1. monoclinic HfO2 in P21/c, Si on Hf's site next to Y on Hf's site, charge 0, spin 1/2, about C1 symmetry, nucleus: Hf with 7 O at 2.01 to 2.27 Å, 2.12 Å from the atom with the most spin: r2SCAN on HSE06 geometries (remark: a lower, rearranged state exists; the isotropic part lacks core polarization) isotropic ¹⁷⁷Hf hyperfine coupling a -19.2 MHz, axial ¹⁷⁷Hf hyperfine coupling b (A∥ = a + 2b) 0.75 MHz